Computed values

r²SCAN gives CdMgTe4Zn2 (space group I-42m, tetragonal) an ordinary index of refraction no (E ⊥ c) of 2.630 and a n (E ∥ c) of 2.624.